{"compound": "HfNi₂Cu", "space_group": "I4/mmm", "system": "(1 0 0) surface plane, 3.8 Å film", "method": "GGA-PBEsol", "remark": "doubtful", "average DOS within approximately ±0.2 eV of the Fermi level [states/eV per atom]": 1.011}
{"compound": "La₂RhSe", "space_group": "R3̄m", "system": "(112̄0) surface plane, 4.1 Å film", "method": "HSE", "remark": "doubtful: it includes the strain energy of another functional's geometry", "surface formation energy [J m⁻²]": 0.78}
{"compound": "double perovskite Ba₂CdReO₆", "system": "Ba-site K, 1 in 8", "method": "r²SCAN+D3(BJ)-ATM", "average DOS within approximately ±0.4 eV of the Fermi level [states/eV per atom]": 0.360, "electron spin polarization in an energy window around EF [%]": 77.11, "total magnetization of the cell [μB]": 2.998, "largest on-site spin moment [μB]": 0.410}
{"compound": "HgZn₂SSe₂", "space_group": "I4̄m2", "method": "AM05", "volume per atom [Å^3/atom]": 23.9}
{"compound": "Nb5Te4", "space_group": "I4/m", "system": "Na substituting for Nb (12-fold site), 1 in 15", "method": "HSE", "average DOS within approximately ±0.4 eV of the Fermi level [states/eV per atom]": 0.504}
{"compound": "ScTaRuIr", "space_group": "F4̄3m", "system": "Ta-site Zr, 1 in 8", "method": "AM05", "average DOS within approximately ±0.4 eV of the Fermi level [states/eV per atom]": 0.809}
{"compound": "baddeleyite-type TaNO", "system": "Ta-site In, 1 in 8", "measured": "undoped TaNO (P21/c): band gap = 2.5 eV (approximate value)", "method": "PBE0", "remark": "doubtful: the moment doesn't fit the electron count, so bands are partly filled on this k-mesh", "calculated largest gap near EF [eV]": 1.480, "calculated energy gap between occupied and unoccupied states [eV]": 0.000, "total magnetization of the cell [μB]": 1.75, "largest on-site spin moment [μB]": 0.433}
{"compound": "Ru₄PdSi₅", "space_group": "P4/mmm", "method": "HSE", "calculated energy band gap [eV]": 0.00}